Simulation summary

alpha-Al₂O₃ [R-3c], (Ca_Al–V_Al) defect complex, charge -3, spin 1/2, about C1 symmetry, nucleus: Al with 6 O at 1.82 to 1.97 Å, 3.86 Å from the atom with the most spin; r2SCAN on HSE06 geometries (remark: the isotropic part lacks core polarization); isotropic component of the aluminum-27 hyperfine interaction 14.7 MHz; axial part b of the aluminum-27 hyperfine interaction (A∥ = A_iso + 2b) 3.89 MHz
wurtzite AlN [P63mc], Tc on Al's site, charge +2, spin 1, about C3v symmetry, nucleus: Al with 4 N at 1.86 to 1.97 Å, 3.07 Å from the atom with the most spin, mean of 3 alike; DD-PBE0 on HSE06 geometries (remark: the isotropic part lacks core polarization); isotropic component of the aluminum-27 hyperfine interaction 12.0 MHz; axial part b of the aluminum-27 hyperfine interaction (A∥ = A_iso + 2b) 1.49 MHz